Calculated properties

At the r2SCAN+rVV10 level, the reaction [C5HF6O2]* + MoCl5 → Cl* + [C5HF6O2]MoCl4 at a full inhibitor layer of hexafluoroacetylacetone (enol) (bound by Hhfac + NH2* → C5HO2F6* + NH3; 1.7 per nm²) on amorphous Si3N4 film surface with NH2 and NH site densities of 4.3 and 4.3 nm⁻², respectively (1.16 nm² cell) (remark: not checked against measurements; a higher saddle may lie on the way; its edge-sharing tetrahedra may be unusually reactive; one patch of a glass that a learned potential made; the slab has a lower form) shows a transition-state energy (relative to the separated reactants) of 1.80 eV and an activation barrier (from the adsorbed state) of 2.46 eV.

According to r2SCAN+rVV10, the reaction [C6H6N]* + MoCl5 → Cl* + [C6H6N]MoCl4 at a full inhibitor layer of aniline (bound by aniline + OH* → C6H6N* + H2O; 4.5 per nm²) on OH-terminated amorphous Al2O3 (7.2 OH nm⁻²) (1.11 nm² cell) (remark: not checked against measurements; a higher saddle may lie on the way; from a constrained structure, not a true saddle; one patch of a glass that a learned potential made; the constraint may raise the top; the slab has a lower form) has a transition-state energy (relative to the separated reactants) of 1.71 eV and an activation barrier (from the adsorbed state) of 2.35 eV.